Formula; Symmetry; Case; Theory; Remark; Result
aluminium nitride (AlN); -; nitrogen self-interstitial neighboring a germanium atom occupying an aluminum lattice site (N_i–Ge_Al), charge -1, spin 1/2, about Cs symmetry, nucleus: Al with 4 N at 1.87 to 1.89 Å, 4.94 Å from the atom with the most spin, mean of 2 alike; hybrid DFT (HSE06); this charge is never the stable one; "quadrupole coupling eQVzz/h of ²⁷Al 2.20 MHz; field-gradient asymmetry η 0.39; net spin on the atom (in its Voronoi cell) 0.004 electrons; net s spin on the atom (in its PAW sphere) 0.002 electrons; net p spin on the atom (in its PAW sphere) 0.002 electrons"
alpha-Al2O3; R-3c; interstitial Mo, charge +1, spin 1/2, about Ci symmetry, nucleus: Al with 6 O at 1.80 to 2.17 Å and 1 Mo at 2.26 Å, 2.26 Å from the atom with the most spin, mean of 2 alike; hybrid DFT (HSE06); -; "quadrupole coupling eQVzz/h of ²⁷Al -10.5 MHz; field-gradient asymmetry η 0.07; net spin on the atom (in its Voronoi cell) 0.003 electrons; net s spin on the atom (in its PAW sphere) -0.003 electrons; net p spin on the atom (in its PAW sphere) -0.002 electrons; net d spin on the atom (in its PAW sphere) 0.001 electrons"